DFT results

| Compound | Symmetry | Case | Method | Remark | Result | experiment |
|---|---|---|---|---|---|---|
| Zr2S3 | R-3, rhombohedral | Sc atom occupying a Zr lattice site (site 2 of 3), 1-in-16 replacement | PBEsol | - | density of states within about 0.4 eV of the Fermi energy 0.408 states/eV per atom | - |
| Cu5AlP | P4/mmm | As substituting for P, 1 in 4 | r2SCAN+SOC | - | density of states within about 0.4 eV of the Fermi energy 0.295 states/eV per atom | - |
| Ta2W2SSe7 | P3m1, trigonal | neutral S interstitial, 36-atom host supercell | vdW-DF-C09 | - | density of states within about 0.4 eV of the Fermi energy 0.372 states/eV per atom | - |
| YRhGe | Pnma | neutral H interstitial, 24-atom cell | LDA | - | density of states within about 0.4 eV of the Fermi energy 0.526 states/eV per atom | - |
| Ti5Cu | Cmmm, orthorhombic | Pt atom occupying a Cu lattice site, 1-in-6 replacement | r2SCAN+rVV10 | - | density of states within about 0.4 eV of the Fermi energy 1.341 states/eV per atom | - |
| CaMg5Y4 | P4/mmm, tetragonal | neutral Y on the Mg site (site 1 of 3), 40-atom host supercell | HSE06 | - | density of states within about 0.4 eV of the Fermi energy 0.805 states/eV per atom | - |
| LaPtCu4 | P-6m2, hexagonal | - | r2SCAN | - | density of states within about 0.4 eV of the Fermi energy 0.449 states/eV per atom | - |
| TaSnS3Se | P3m1, trigonal | neutral vacant S site (site 1 of 3), 24-atom host supercell | OFR2 | - | density of states within about 0.4 eV of the Fermi energy 0.252 states/eV per atom | - |
| Ta2MoN3 | P-62m | neutral Ta-on-Mo antisite, 36-atom cell | SCAN+rVV10 | doubtful: the cells may differ in a second way, such as a distortion that only some of them made, so their differences needn't come from the stated change | density of states within about 0.4 eV of the Fermi energy 0.282 states/eV per atom | - |
| magnetite (Fe3O4) | Fd-3m | - | MS1 | - | density of states within about 0.4 eV of the Fermi energy 0.427 states/eV per atom; spin polarization near E_F -98.50 %; largest on-site spin moment 4.062 μB | ordered moment 3.82 μB (single crystal, for Fe, 298 K, A (tetrahedral) site, 1.2% Ti, room temperature uncertain) |
| CrPd6In | P4/mmm, tetragonal | neutral Pd on the In site, 32-atom host supercell | MVS | - | density of states within about 0.4 eV of the Fermi energy 0.998 states/eV per atom; net spin magnetization integrated over the cell 0.000 μB; largest on-site spin moment 3.524 μB | - |
| In3Au | Fm-3m, cubic | - | PBEsol | - | density of states within about 0.4 eV of the Fermi energy 0.409 states/eV per atom; Γ-point frequency of the computational cell's topmost phonon branch 100.3 cm-1 | - |
| Au2CuSn3 | Cmcm, orthorhombic | - | MS-B86bl | - | density of states within about 0.4 eV of the Fermi energy 0.375 states/eV per atom | - |
| Hf2Cr3Si | P6_3/mmc, hexagonal | Y atom occupying a Hf lattice site, 8.33% Y doping | HSE06 | - | density of states within about 0.4 eV of the Fermi energy 0.664 states/eV per atom | - |
| A15 Nb3Ge | - | Sc atom occupying a Nb lattice site, 4.17% Sc doping | PBEsol | - | density of states within about 0.4 eV of the Fermi energy 1.067 states/eV per atom | - |
| Ru3IrCu2Al6 | P4mm | neutral Ru-on-Al antisite (site 4 of 6), 48-atom cell | r2SCAN+SOC | - | density of states within about 0.4 eV of the Fermi energy 0.474 states/eV per atom | - |
| TiAl2 | I41/amd | Zr substituting for Ti, 1 in 8 | HISS | - | density of states within about 0.4 eV of the Fermi energy 0.302 states/eV per atom | - |
| CoNi2Al4 | R-3m, rhombohedral | Au atom occupying a Ni lattice site, 1-in-8 replacement | HSEsol | - | density of states within about 0.4 eV of the Fermi energy 0.189 states/eV per atom | - |
| MgLa2Ir3Ge4 | P-4m2, tetragonal | Cd atom occupying a Mg lattice site, 1-in-4 replacement | PBEsol | - | density of states within about 0.4 eV of the Fermi energy 0.593 states/eV per atom | - |
| HfMoSb | I4/mmm | neutral Hf-on-Mo antisite, 30-atom cell | r2SCAN-L | - | density of states within about 0.4 eV of the Fermi energy 0.375 states/eV per atom | - |
| ZrTiWTe6 | P312 | - | r2SCAN | - | density of states within about 0.4 eV of the Fermi energy 0.579 states/eV per atom | - |
| Ba2Au6ZnGa | R-3m | Al substituting for Ga, 1 in 4 | optB88-vdW | - | density of states within about 0.4 eV of the Fermi energy 0.388 states/eV per atom | - |
| Sn2Pt2S3Se5 | P3m1, trigonal | Ga atom occupying a Pt lattice site (next to 6 Se), 1-in-6 replacement | HSE06 | - | density of states within about 0.4 eV of the Fermi energy 0.130 states/eV per atom | - |
| Sc5BiTe4 | C2/m, monoclinic | - | LDA | - | density of states within about 0.4 eV of the Fermi energy 0.750 states/eV per atom | - |